DFT results

r2SCAN+rVV10 gives the (0001) surface of Sc3Zr2Bi3 [P63/mcm] a surface energy σ of 1.28 J m⁻².

r2SCAN+rVV10 predicts that RbScO2 [P63/mmc] has a modulus of elasticity in shear of 65 GPa and a modulus of elasticity of 164 GPa.